DFT results

WSi<sub>2</sub>O<sub>6</sub> in C222 by GGA-PBEsol → formation energy -2.32 eV per atom
barium monogermanide in Cmcm by GGA-PBEsol (remark: doubtful: it includes the strain energy of another functional's geometry) → formation energy -0.62 eV per atom
NaAu<sub>3</sub>S<sub>2</sub> in C2/m by PET-MAD-S 1.6 (machine-learned potential) → formation energy -0.32 eV per atom
SnGe<sub>2</sub>Si in Cm, Cm order with 62% unlike pairs by GGA-PBE → formation energy 0.07 eV per atom
VNF in Cmmm by r2SCAN+D3(BJ) (remark: not the ground state; doubtful: it includes the strain energy of another functional's geometry) → formation energy -1.70 eV per atom
PdPt<sub>3</sub>SiGe<sub>3</sub> in Pm by GGA-PBEsol → formation energy -0.56 eV per atom
MnFePd<sub>3</sub>Pt<sub>3</sub> in Amm2 by PET-OMat-S (machine-learned potential) → formation energy -0.24 eV per atom
LiBeN in P2<sub>1</sub>/c by vdW-DF2 (remark: doubtful: it includes the strain energy of another functional's geometry) → formation energy -1.12 eV per atom
SnSi<sub>5</sub> in P3m1 by PET-MAD-S 1.6 (machine-learned potential) → formation energy 0.11 eV per atom
Sr<sub>2</sub>PVO<sub>6</sub> in P4/mmm by GGA-PBEsol → formation energy -2.54 eV per atom
Nb4C3N in Pm-3m by GGA-PBEsol → formation energy -0.77 eV per atom
Sn<sub>4</sub>ZrSe<sub>10</sub> in P-3m1 by LAK (remark: doubtful: it includes the strain energy of another functional's geometry) → formation energy -0.54 eV per atom
PdPtSe<sub>2</sub> in P-3m1 by GGA-PBE → formation energy -0.18 eV per atom
Cd<sub>2</sub>SSe in Cm, Cm order with 44% unlike pairs by PET-OMAD-S (machine-learned potential) → formation energy -0.59 eV per atom
Fe<sub>3</sub>Co<sub>2</sub>Ni in P4/mmm by GGA-PBE → formation energy -0.01 eV per atom
YScAl<sub>2</sub>N<sub>4</sub> in Pmm2 by PET-OMAD-S (machine-learned potential) → formation energy -1.50 eV per atom
InGa<sub>4</sub>AlAs<sub>6</sub> in P3m1 by PET-MAD-S 1.6 (machine-learned potential) → formation energy -0.43 eV per atom
Ru<sub>4</sub>GeSi<sub>3</sub> in R3 by r²SCAN → formation energy -0.54 eV per atom
SnSi<sub>2</sub> in P3m1 by BLYP (remark: doubtful: it includes the strain energy of another functional's geometry) → formation energy 0.22 eV per atom
TaNbBi<sub>2</sub> in Imm2 by GGA-PBE → formation energy 0.44 eV per atom
Ti<sub>4</sub>In<sub>2</sub>CN in P-3m1 by MACE-MPA-0 (machine-learned potential) → formation energy -0.91 eV per atom
Bi3SbSe3Te3 in Cm by SevenNet-l3i5 (machine-learned potential) → formation energy -0.28 eV per atom
Fe<sub>5</sub>Co<sub>3</sub> in Im-3m by LDA (remark: doubtful: it includes the strain energy of another functional's geometry) → formation energy 0.01 eV per atom
SiSn in P3m1 by LDA → formation energy 0.19 eV per atom
BiAlO<sub>3</sub> in R3m by GGA-PBE (remark: doubtful: it includes the strain energy of another functional's geometry) → formation energy -2.03 eV per atom
ScInN<sub>2</sub> in I4<sub>1</sub>/amd by LDA → formation energy -1.11 eV per atom
CdHgTe<sub>2</sub> in R-3m by GGA-PBE → formation energy -0.14 eV per atom
InAlSn<sub>4</sub>N<sub>2</sub> in P-6m2 by SevenNet-0 (machine-learned potential) → formation energy 0.26 eV per atom
Cu<sub>2</sub>CdPb in Fm-3m by PET-OMat-S (machine-learned potential) → formation energy 0.23 eV per atom
Fe<sub>2</sub>PtCo in Pmmm by r2SCAN+rVV10 (remark: doubtful: it includes the strain energy of another functional's geometry) → formation energy -0.16 eV per atom
MnVS3 in C2/m by rev-vdW-DF2 → formation energy -0.74 eV per atom
Au<sub>2</sub>InSn<sub>2</sub>Sb in P-4m2 by GGA-PBEsol → formation energy -0.13 eV per atom